When a Si atom (in C4H13N2Si; bonded to H and 2 N, and to Si of the surface) of the adsorbed product of the step Si-H* + SiH(NMe2)3 → Si-SiH(NMe2)2* + HNMe2 on hydrogen-passivated Si0.5Ge0.5(100)-2×1 surface (one H on each dimer atom) (adsorption density 0.82 nm⁻²) is calculated with HSE06 ΔSCF on r²SCAN+rVV10 geometries (remark: its lab check passed, but had no case like this; one random arrangement of the alloy; the product may have lower forms), the Si 2p3/2 BE (vs. E_vac of the adsorbate-free surface, one-point calibration to experiment) is 104.98 eV and the Si 2p3/2 CLS relative to the substrate component is 0.98 eV.
We ran PBEsol ΔSCF on r²SCAN+rVV10 geometries on a Si atom (bonded to 2 H and N, and to O of the surface) of intact adsorbed trisilylamine on bare monoclinic HfO2(-111) (coverage 0.76 per nm²) (remark: its lab check passed, but had no case like this; at best metastable, as a reacted form is lower) and found that its Si 2p3/2 BE (vs. E_vac of the adsorbate-free surface, one-point calibration to experiment) is 106.01 eV.
We ran HSE06 ΔSCF on r²SCAN+rVV10 geometries on a surface Si atom (bonded to Cl and 2 Si, and to O of the adsorbate; 1.9 Å below the adsorbate-free surface's top heavy atom; one of 2 alike) beside reacted SOCl2 (split into Cl2S (with no bond to the surface) and O (on Si)) on (2×1)-reconstructed Si(100) surface with each dimer atom capped by one Cl (adsorption density 0.85 nm⁻²) (remark: its lab check passed, but had no case like this; other products may be lower) and found that its Si 2p3/2 BE (vs. E_vac of the adsorbate-free surface, one-point calibration to experiment) is 106.72 eV and its Si 2p3/2 CLS relative to the substrate component is 1.65 eV.